Computed values

When an O atom (bonded to 1 Ga and 2 Zn; 3.16 Å from the defect) at interstitial H (charge +1; as a hydroxyl; nearest metals Ga at 2.4 Å, Zn at 2.6 Å, Ga at 2.6 Å, Ga at 3.1 Å and Zn at 3.1 Å) in amorphous InGaZnO4 is calculated with LAK on r2SCAN geometries (remark: such values missed their lab check; a learned potential made the glass), the NQCC C_Q for ¹⁷O is 4.23 MHz.